Computed values

Q: What does r2SCAN+D3(BJ) give for a (10-10) slab of SrZnO2 (strontium zinc oxide) (P3121, trigonal) (11.4 Å thick film)?
A: The ionization potential is 4.51 eV.

Q: What does hybrid DFT (HSE06) give for a (001) slab of Cs2MnSnTe4 (Fddd, orthorhombic) (19.0 Å thick film)?
A: The ionization potential is 4.77 eV.

Task: estimate the hybrid DFT (HSE06) result for the (100) surface of monoclinic Lu2O3 (C2/m) (11.2 Å film).
Answer: ionization potential 6.26 eV

Task: estimate the r2SCAN+D3(BJ) result for the (100) surface of Ga2AlNP2 (I-4m2) (7.3 Å film).
Answer: ionization potential 5.32 eV

Q: What does hybrid DFT (HSE06) give for a (010) slab of SrSbS2I (P21/m, monoclinic) (15.7 Å thick film)?
A: The ionization potential is 5.65 eV.

Q: What does DFT (r2SCAN) give for a (110) slab of SrPS4 (P-1, triclinic) (10.8 Å thick film)?
A: The ionization potential is 6.28 eV.

Task: estimate the DFT (r2SCAN) result for the (010) surface of HfVO4 (P21/c) (7.7 Å film).
Answer: ionization potential 5.40 eV

Task: estimate the DFT (r2SCAN) result for a (010) slab of In2ZrTe3 (C2/m, monoclinic) (6.4 Å thick film).
Answer: ionization potential 4.53 eV

Task: estimate the HISS+SOC result for a (11-20) slab of In4PAsSb2 (P3m1, trigonal) (4.4 Å thick film).
Answer: ionization potential 5.72 eV

Task: estimate the DFT-PBEsol result for a (001) slab of In2SnO5 (Cmcm, orthorhombic) (15.7 Å thick film).
Answer: ionization potential 6.75 eV

Q: What does DFT-PBEsol give for a (001) slab of Hf3N4 (hafnium(IV) nitride) (C2/m, monoclinic) (10.8 Å thick film)?
A: The ionization potential is 5.32 eV.

Q: What does DFT (LDA) give for the (100) surface of Ag3AsSe4 (Pmn21) (11.9 Å film)?
A: The ionization potential is 5.10 eV.

Task: estimate the hybrid DFT (HSE06) result for a (11-20) slab of MoZnInF6 (P312, trigonal) (11.0 Å thick film).
Answer: ionization potential 5.91 eV

Task: estimate the DFT (LDA) result for a neutral S vacancy (VS) (site 3 of 5) in a sheet of Sn2PtS5Se (supercell of 27 atoms) (remark: doubtful).
Answer: ionization potential 5.64 eV

Task: estimate the DFT-PBEsol result for a (010) slab of Fr2Na3Br5 (C2/m, monoclinic) (4.7 Å thick film).
Answer: ionization potential 5.49 eV

Q: What does r2SCAN+D3(BJ)-ATM give for a (010) slab of ScIn2GaN4 (Cm, monoclinic) (6.4 Å thick film)?
A: The ionization potential is 4.54 eV.